Computed values

GGA-PBEsol run on Ti2NSb (P63/mmc) finished: mean density of states in a window of roughly ±0.2 eV centred on E_F = 0.514 states/eV per atom
MACE-MPA-0 (machine-learned potential) run on Rh2CuInB (P4/mmm) finished: elastic stiffness c44 = 28.55 GPa, Voigt-Reuss-Hill Poisson ratio ν_VRH = 0.352, aggregate compressional wave velocity V_P = 5.147 km/s, transverse sound velocity v_t of the polycrystalline aggregate = 2.461 km/s, θ_D from the mean sound velocity = 343.8 K
DFT-LDA run on HgZn4Se4Te (Imm2) finished: CBM effective mass = 0.05 mₑ
DFT-LDA run on Y2S2Se (Immm) finished: G_Hill = 27.41 GPa, Young's modulus (Voigt–Reuss–Hill average) = 70.97 GPa, Voigt-Reuss-Hill Poisson ratio ν_VRH = 0.295, aggregate compressional wave velocity V_P = 4.781 km/s, transverse sound velocity v_t of the polycrystalline aggregate = 2.580 km/s
GGA-PBEsol run on strontium hexafluorosilicate (Fm-3m), on the lattice of SrTiF6 (remark: without LO-TO splitting) finished: highest phonon wavenumber at q = 0 (without LO–TO splitting) = 641 cm⁻¹
vdW-DF2 run on MgBiSbF12 (P1) (remark: doubtful) finished: hole eff. mass (directional harmonic avg.) = 6.890 mₑ
PBEsol+U+D3(BJ) run on Li2HfBr6 (R-3) (remark: doubtful) finished: CBM effective mass = 2.09 mₑ
GGA-PBEsol run on Zr3Zn (Pmmm) finished: bulk resistivity at room temperature = 46 uOhm cm